According to rev-vdW-DF2, the Si-terminated NbSi2(10-12) slab with Pd substituted at one Si site 4.1 Å below the surface has a height of Pd above the clean surface's top atoms of -4.02 Å, a displacement of Pd from the lattice site of 0.12 Å, a distance from Pd to the nearest Si of 2.51 Å, a distance from Pd to the nearest Nb of 2.72 Å, a Bader charge of Pd of -0.81 e and a largest displacement of a host atom of 0.25 Å. According to PBEsol on HSE06 geometries, a Mn_Si center in zinc-blende Si0.5Ge0.5 (an ordered alloy, charge 0, spin 3/2, about C3v symmetry, nucleus: Ge with 3 Si at 2.38 Å and 1 Mn at 2.45 Å, 2.45 Å from the atom with the most spin) (remark: may be spin-contaminated; sensitive to the k-mesh) has a net spin on the atom (in its Voronoi cell) of 0.040 electrons. According to RPBE//rev-vdW-DF2, the dissociation of adsorbed AlH(CH3)2 into adsorbed AlH(CH3) and CH3 on the Al/Sc-terminated Al3Sc(111) surface already bearing 8.6 CH3 per nm² (1.16 nm² surface supercell) (remark: this method puts whole depositions too far uphill; the layer rearranges into a higher form than its reference, and a lower one may exist) has a reaction energy (each species adsorbed separately) of 1.85 eV. According to optB88-vdW on rev-vdW-DF2 geometries, an ordered monolayer of the alcohol C18H38O (R-OH → RO* + ½ H2, R = octadecyl) on clean TiN(100) surface (remark: not checked against measurements; a small difference, which magnifies errors) has a reaction energy per added molecule (on going from 3.20 to 3.74 per nm², negative if favourable) of -3.9 eV and a reaction energy per added molecule (on going from 3.74 to 4.48 per nm², negative if favourable) of -3.6 eV. At the rev-vdW-DF2 level, CH3C(O)2CHC(CH3)O* → acac* + O* on the Pt(111) surface (acac: acetylacetonate) (remark: this method missed its lab check) shows an activation barrier from the adsorbed reactant of 0.69 eV. According to rev-vdW-DF2//r2SCAN+rVV10, the reaction OH(surface) + HCl(g) → Cl(surface) + H2O(g) on hydroxylated α-Al2O3(1-102), with 4.1 terminal OH and 4.1 bridging OH per nm², after replacing 8.2 OH per nm² by Cl (surface unit cell of 1.22 nm²) (remark: not checked against measurements; a rebuilt layer, which a real surface needn't reach; the starting surface has a lower form) has a mean reaction energy (from zero up to this coverage) of 0.27 eV and a mean reaction energy (from 5.8 per nm² up to this coverage) of 0.76 eV. According to RPBE//r2SCAN+rVV10, the etch step (*N)2(*NH)SiF + HF(g) + HF(g) → (*N)(*NH)SiF2 + *NH + HF(g) (HF breaking the Si-N back bond (to *N), with a second HF as the proton's relay) on amorphous Si3N4 with 4.3 NH2 and 4.3 NH per nm² (at the Si that starts bonded to F at 1.61, N at 1.70, N at 1.78 and N at 1.82 Å, whose 1.78 Å bond breaks, 1.16 nm² cell) (remark: not checked against measurements; a better way to the gas may need less; its edge-sharing tetrahedra may be unusually reactive; one patch of a glass that a learned potential made; one site of one small amorphous model; the surface is metastable, as it has a lower form) has a desorption energy of the gaseous product of 0.30 eV. At the ωB97X-D3(BJ) level, the post-reaction complex of the ligand exchange Al(CH3)2Cl + SiH2I2 → Al(CH3)ClI + SiH2ICH3 in the gas phase (calculated as a singlet) shows a Al-C distance (bond that the reaction breaks) of 4.04 Å, a Al-C Mayer bond order (bond that the reaction breaks) of 0.00, a Si-I distance (bond that the reaction breaks) of 3.93 Å, a Si-I Mayer bond order (bond that the reaction breaks) of 0.03, a Al-I distance (bond that the reaction forms) of 2.49 Å and a Al-I Mayer bond order (bond that the reaction forms) of 1.07. At the r2SCAN+rVV10 level, an adsorbed In 5-mer on clean rutile-type TiO2(110) (most stable isomer lying flat on the surface) (remark: depends on the slab's thickness) shows a shortest In-In distance within the cluster of 3.16 Å, a shortest distance to a surface O atom of 2.31 Å, a net Bader charge on the cluster of 3.72 e, a net Hirshfeld spin moment on the cluster of 0.0 μB and an adhesion energy against the free cluster frozen in this shape (positive if bound) of 8.04 eV. According to r2SCAN+rVV10, an N atom (bonded to C and W, and to Mg of the surface) of intact adsorbed W(NtBu)2(NMe2)2 on clean MgO(100) (0.57 nm⁻² coverage) has a bond length N-C of 1.47 Å, a bond length N-W of 1.79 Å, a bond length N-Mg (to the surface) of 2.45 Å and a height above the adsorbate-free surface's top heavy atom of 2.6 Å. According to binary-encounter-Bethe (BEB) theory on G0W0 levels//ωB97X-D3(BJ), gaseous InMe2(PH3) (name: dimethyl(phosphine)indium) (remark: not checked against measurements) has a total electron-impact ionization cross section at 8 eV of 0.474 Å², a total electron-impact ionization cross section at 10 eV of 1.17 Å², a total electron-impact ionization cross section at 12 eV of 2.16 Å², a total electron-impact ionization cross section at 15 eV of 4.18 Å², a total electron-impact ionization cross section at 20 eV of 8.06 Å² and a total electron-impact ionization cross section at 30 eV of 13.1 Å². At the optB88-vdW on rev-vdW-DF2 geometries level, an ordered monolayer of the phosphonic acid C4H11O3P (R-PO(OH)2 → RPO3* + H2, R = butyl) on Al(111) (clean surface) (4.84 molecules per square nanometre, with 1 in the computational cell) (remark: not checked against measurements; noisy by about 0.05 eV) shows a work function of the uncoated surface of 4.26 eV. At the HSE06-D3(BJ) on r2SCAN+rVV10 geometries level, a parallel bilayer of GaSe-type AlS on GaS midway between AbbA BccB and AbbA CaaC stacking (stacking notation starts at the bottom, capitals mark anions, common in-plane lattice imposed on the layers) (remark: not checked against measurements; sensitive to the layer spacing, which this method didn't relax) shows an energy relative to AbbA BccB stacking of 16.18 meV per unit cell. At the r²SCAN level, a Ga_N center in TaN in P-62m, no. 189 shows a Bader charge of Ga of -0.92 e, a magnetic moment of Ga of 0 μB, a relaxation volume of 14.2 Å³, a shortest Ga-Ta distance of 2.29 Å and a shortest Ga-N distance of 2.85 Å. According to collision-limit rate theory on PBE0-D3(BJ)//ωB97X-D3(BJ), the gas-phase conversion of HfH2I2 to HfH3I via protonolysis by H2 with release of HI (remark: the same calculation in ωB97M-V missed its lab check on rates; no saddle was found, and the real rate may be far lower) has a log10 of an upper bound on the rate constant in cm³ molecule⁻¹ s⁻¹ (100 °C, high-pressure limit) of -35.1, a log10 of an upper bound on the rate constant in cm³ molecule⁻¹ s⁻¹ (200 °C, high-pressure limit) of -29.4, a log10 of an upper bound on the rate constant in cm³ molecule⁻¹ s⁻¹ (300 °C, high-pressure limit) of -25.6 and a log10 of an upper bound on the rate constant in cm³ molecule⁻¹ s⁻¹ (400 °C, high-pressure limit) of -23.0. According to LAK on r2SCAN geometries, Mn-doped ZnO (P63mc, 1.39% of Zn sites substituted, 5.9×10²⁰ cm⁻³) (neutral dopants in a periodic supercell, undoped r2SCAN lattice parameters, without SOC) (remark: not checked against measurements) has a computed mean energy of the lowest majority-spin impurity band in the gap (above the valence band edge) of 0.08 eV, a computed bottom of the lowest majority-spin impurity band in the gap (above the valence band edge) of 0.07 eV, a computed top of the lowest majority-spin impurity band in the gap (above the valence band edge) of 0.090 eV, a filling of the lowest majority-spin impurity band in the gap of 100 %, a share on Mn of the lowest majority-spin impurity band in the gap of 64 % and a share on Mn's neighbors of the lowest majority-spin impurity band in the gap of 16 %. According to r²SCAN, an O atom (bonded to 3 Zn; to 1 In and 3 Zn without the defect; 3.41 Å from the defect) at interstitial H (charge -1; as a hydroxyl; nearest metals In at 2.2 Å, Zn at 2.3 Å, Zn at 2.3 Å, Zn at 2.5 Å and Zn at 2.8 Å) in amorphous In-Zn-O with In:Zn = 1:1 (remark: such values missed their lab check; a learned potential made the glass; it may ionize in a larger cell; metals trap two of the electrons, and in HSE06 such forms are almost never as stable as charge +1) has a quadrupole coupling C_Q of ¹⁷O of 5.06 MHz and a field-gradient asymmetry η of 0.78. According to HSE06 (relaxed in HSE06), one F atom replacing one O atom in a-InGaZnO4 cooled at a rate of 270 K ps⁻¹ (O site originally coordinated by two Zn at 1.87 and 1.98 Å and two In at 2.08 and 2.22 Å) (remark: a learned potential made the glass; not checked against measurements; one site in one model) has a reaction energy of filling the O vacancy (negative if favourable) (from ½F2, charge 0 when empty and +1 when filled, Fermi level at the conduction band minimum) of -4.84 eV and a reaction energy of filling the O vacancy (negative if favourable) (from ½F2, charge +2 when empty and +1 when filled, Fermi level at the conduction band minimum) of -5.59 eV. At the HSE06-D3(BJ) on r2SCAN+rVV10 geometries level, one Se atom on free-standing monolayer 1H-WSe2 with two Se vacancies, one in each face and as close as they can be (where it lands) shows a computed gap between the filled and empty levels at Γ (in a periodic sheet of 79 atoms) of 1.74 eV. At the GGA-PBEsol level, antimony at the coincidence-lattice interface of copper (111) with the nitrogen-terminated (111) face of TiN (1 solute per 0.66 nm², 4:3 surface unit cell match, twist angle 30°, TiN strain -2.4% and -2.4%) (remark: not checked against measurements; an idealized interface, with no sites tried inside the TiN) shows a segregation energy from a substitutional site in bulk Cu (negative if bound) (most stable site) of 0.09 eV. According to HSE06 on r2SCAN geometries, a Ga atom (bonded to 4 O; 3.12 Å from the defect) at an O vacancy holding two H (charge 0; as two H on metals; the missing O was bonded to 1 Ga and 3 Zn; nearest metals Ga at 1.7 Å, Zn at 2.2 Å, Zn at 2.4 Å, Zn at 2.5 Å and Zn at 3.3 Å) in amorphous Ga-Zn oxide (Ga:Zn = 1:2) (remark: such values missed their lab check; a learned potential made the glass; includes a lasting rearrangement of the glass) has a quadrupole coupling C_Q of ⁷¹Ga of -12.4 MHz. According to r2SCAN+rVV10, a zero-bias MIM junction of FE ZrO2(001) (Pca2_1) with Ru(0001) on both sides (8 cation planes thick, hcp Ru strained to fit the film, abrupt single-domain model, polarization counted from cubic fluorite, polarized from bottom to top, with one O moved from the film's outermost layer into the electrode at the bottom interface, one per 80 Å², neutral cell, planes counted from the interface that the polarization points away from) (remark: not checked against measurements; the electrode is strained by up to 5.5%) has a mean cation Bader charge in cation plane 7 of 2.68 e and a mean cation Bader charge in cation plane 8 of 2.42 e. At the RPBE//rev-vdW-DF2 level, cyclo[CH2CH2CH2CHCHCH]* on Al/Ru-terminated RuAl(110) (remark: the same calculation in rev-vdW-DF2 missed its lab check) shows a formation energy (against CH4(g) and H2(g)) of 6.28 eV. At the HSE level, Co on Hf's site in HfZrO4 in P-1 (an ordered alloy, with the pure elements as reservoirs) (remark: a hybrid suits this metal reservoir poorly; not checked against measurements) shows a formation energy with Fermi level in mid gap of 7.43 eV, a most stable charge with Fermi level in mid gap of -2 e, a formation energy with Fermi level at valence band top (charge +3) of 7.71 eV, a formation energy with Fermi level at valence band top (charge +2) of 8.18 eV, a formation energy with Fermi level at valence band top (charge -1) of 10.80 eV and a formation energy with Fermi level at valence band top (charge -2) of 12.88 eV.